DFT results

Sc2Se2Te (Immm), Bi substituting for Te, 1 in 9
functional: DFT (LDA)
remark: doubtful: it includes the strain energy of another functional's geometry
energy of substitution: 1.94 eV

AlIrSc₂ (P4/mmm)
functional: PET-OMat-S (machine-learned potential)
formation energy per atom: -0.75 eV/atom

Cu₂Ni₇ (P6̄2m)
functional: DFT-PBEsol
length of lattice vector a: 6.766 angstrom
lattice parameter c: 2.419 angstrom
density: 9.314 g/cm3
mean NN distance: 2.382 angstrom
minimum nearest-neighbour distance: 2.362 angstrom

Hg2SnSiAs4 (I-4), (100) surface, 6.0 Å film
functional: DFT-r2SCAN
ionization potential (IP): 5.20 eV

Co3PtNi3 (P63/m)
functional: r²SCAN+rVV10
remark: doubtful: it includes the strain energy of another functional's geometry
formation energy per atom: -0.04 eV/atom

La₂CoMnO₆ (lanthanum cobalt manganese oxide) (P2₁/c), (010) surface, 10.8-Å-thick slab
functional: DFT-r2SCAN
largest local magnetic moment (spin contribution): 2.750 μ_B

Al₃NiTi₂ (P6₃/mmc)
functional: DFT-PBEsol
formation energy per atom: -0.48 eV/atom

TaZr₃Si₄C₈ (P1)
functional: DFT-r2SCAN
formation energy per atom: -0.17 eV/atom

AlNi₄V (C2/m)
functional: DFT-r2SCAN
length of lattice vector a: 8.438 angstrom
unit-cell parameter b: 2.593 angstrom
lattice parameter c: 6.695 angstrom
density: 7.724 g/cm3
mean NN distance: 2.461 angstrom
average distance from Al to its 12 nearest neighbors: 2.514 angstrom

CrGe2 (Pnma), (001) surface, 8.2 Å film
functional: DFT-r2SCAN
average DOS within approximately ±0.2 eV of the Fermi level: 0.446 states/eV per atom
spin polarization near the Fermi level: -1.08 %
largest local magnetic moment (spin contribution): 3.433 μ_B

ordered PuAs₀.₇₅P₀.₂₅ (Pm3̄m)
functional: DFT-PBEsol
formation energy per atom: -1.18 eV/atom

Mg2Cd2S3Te (P3m1), (11-20) surface, 8.4 Å film
functional: DFT-PBEsol
EA: 3.77 eV